Calculated properties

Crystal & Functional & Remark & Result \\
\hline
hexagonal PtSn(10$\bar{1}$1)/tetragonal Ta$_{3}$B$_{2}$(100) stack & r2SCAN+rVV10 & - & work of separation 4.31 J/m²; shortest distance across 2.17 Å; contact potential 1.31 eV \\
cubic ZrRu(110)/tetragonal Pd$_{4}$Se(100) stack & r2SCAN+rVV10 & - & work of separation 4.22 J/m²; shortest distance across 2.59 Å; contact potential -0.565 eV \\
D0a TaNi$_{3}$(010)/hexagonal Mg(10$\bar{1}$1) stack & r2SCAN+rVV10 & - & work of separation 3.54 J/m²; shortest distance across 2.47 Å; contact potential 0.929 eV \\
fcc Pt(100)/hexagonal NiSb(10$\bar{1}$1) stack & r2SCAN+rVV10 & - & work of separation 3.91 J/m²; shortest distance across 2.51 Å; contact potential 1.34 eV \\
tetragonal K$_{2}$MgH$_{4}$(001)/tetragonal KGa$_{3}$(112) stack & r2SCAN+rVV10 & - & work of separation 0.369 J/m²; shortest distance across 1.64 Å; interface dipole -1.86 eV \\
fcc Cu(100)/tetragonal AgTcO$_{4}$(001) stack & r2SCAN+rVV10 & this method failed a lab check: work of separation & work of separation 1.44 J/m² \\
Fm-3m ThN(100) on Pbca ZnAs(100) & r2SCAN+rVV10 & this method failed a lab check: work of separation & work of separation 1.56 J/m² \\
P42/nmc Nb4O5(100) on I-42d CuAlS2(101) & r2SCAN+rVV10 & this method failed a lab check: work of separation & work of separation 1.96 J/m² \\
emplectite BiCuS$_{2}$(001)/cubic CsAu(100) stack & r2SCAN+rVV10 & - & work of separation 0.637 J/m²; shortest distance across 2.52 Å; interface dipole 0.171 eV \\
Pnma SnS(100) on Fm-3m CsH(111) & r2SCAN+rVV10 & - & work of separation 0.201 J/m²; shortest distance across 3.70 Å; interface dipole 1.36 eV \\
P-6m2 WC(11-20) on Fm-3m CoSi2(111) & r2SCAN+rVV10 & - & work of separation 3.67 J/m²; shortest distance across 1.85 Å; contact potential -0.485 eV \\
cubic AgSbF$_{6}$(100)/cubic GaN(100) stack & r2SCAN+rVV10 & - & work of separation 1.20 J/m²; shortest distance across 2.01 Å; interface dipole 0.878 eV \\
Cr(110) on Ti2N(111) (anti-rutile structure) & r2SCAN+rVV10 & - & work of separation 3.44 J/m²; work of adhesion (at most twice the metal's surface energy) 3.44 J/m²; contact angle 84.5 degrees; spacing 2.02 Å \\
fcc Ag(111)/CdSb-type ZnAs(100) stack & r2SCAN+rVV10 & this method failed a lab check: work of separation & work of separation 1.16 J/m² \\
P4/mmm NbIr(110) on Fm-3m Ir2P(100) & r2SCAN+rVV10 & - & work of separation 7.88 J/m²; shortest distance across 2.64 Å; contact potential -0.435 eV \\
P63/mmc InSe(0001) on P63mc InN(0001)A & r2SCAN+rVV10 & - & work of separation 0.677 J/m²; shortest distance across 1.82 Å \\
Fm-3m Al(111) on Fd-3m Ca2Nb2O7(110) & r2SCAN+rVV10 & this method failed a lab check: work of separation & work of separation 0.625 J/m² \\
P21/c MoO2(010) on P63/mmc Zr3Al3C5(0001) & r2SCAN+rVV10 & - & work of separation 2.90 J/m²; shortest distance across 1.74 Å; contact potential 1.93 eV \\
rhombohedral ScCl$_{3}$(0001)/hexagonal MoSe$_{2}$(0001) stack & r2SCAN+rVV10 & - & work of separation 0.208 J/m²; shortest distance across 3.59 Å; interface dipole -0.0311 eV \\
Ru(0001) on SnO2(101) (rutile structure) & r2SCAN+rVV10 & this method failed a lab check: a work of adhesion's change between two substrates & work of separation 2.44 J/m²; work of adhesion (at most twice the metal's surface energy) 2.44 J/m²; contact angle 104 degrees \\
orthorhombic Sr$_{3}$P$_{4}$(110)/cubic Ge(100) stack & r2SCAN+rVV10 & - & work of separation 1.13 J/m²; shortest distance across 2.30 Å; interface dipole -1.49 eV \\
cubic MgSe(100)/cubic Li$_{2}$Te(111) stack & r2SCAN+rVV10 & - & work of separation 0.490 J/m²; shortest distance across 2.54 Å; interface dipole 0.316 eV \\
tetragonal Ba$_{2}$CaWO$_{6}$(110)/cubic BaSnO$_{3}$(100) stack, lattice match 2 & r2SCAN+rVV10 & - & work of separation 3.00 J/m²; shortest distance across 1.98 Å; interface dipole -1.91 eV \\
rock-salt KF(100)/monoclinic HfSe$_{3}$(001) stack & r2SCAN+rVV10 & - & work of separation 0.227 J/m²; shortest distance across 3.26 Å; interface dipole -0.470 eV \\
cubic ErAuSn(100)/cubic PbS(100) stack & r2SCAN+rVV10 & - & work of separation 0.786 J/m²; shortest distance across 2.61 Å; interface dipole 0.483 eV \\
rhombohedral PdCoO$_{2}$(0001)/fcc Pd(111) stack, lattice match 2 & r2SCAN+rVV10 & - & work of separation 4.44 J/m²; shortest distance across 2.74 Å; contact potential -0.634 eV \\
F-43m TiNiSn(110) on F-43m CdS(110) & r2SCAN+rVV10 & - & work of separation 2.12 J/m²; shortest distance across 2.23 Å; interface dipole -0.285 eV \\
cubic AlAs(110)/tetragonal Ba$_{2}$ZnN$_{2}$(101) stack, lattice match 3 & r2SCAN+rVV10 & - & work of separation 0.476 J/m²; shortest distance across 3.48 Å; interface dipole 2.69 eV \\
Pnma PtSi(011) on P3121 B2O3(01-11) & r2SCAN+rVV10 & this method failed a lab check: work of separation & work of separation 0.454 J/m² \\
TiSi2-type RuAl$_{2}$(001)/InSe(0001) [P6$_{3}$/mmc] stack & r2SCAN+rVV10 & - & work of separation 0.663 J/m²; shortest distance across 2.56 Å; interface dipole -0.0731 eV \\
hexagonal Co(10$\bar{1}$0)/cubic TiIr$_{3}$(100) stack & r2SCAN+rVV10 & - & work of separation 5.02 J/m²; shortest distance across 2.37 Å; contact potential -0.293 eV \\
fcc Pt(111)/cubic NiMnSb(110) stack, lattice match 4 & r2SCAN+rVV10 & - & work of separation 3.64 J/m²; shortest distance across 2.53 Å; contact potential 1.32 eV \\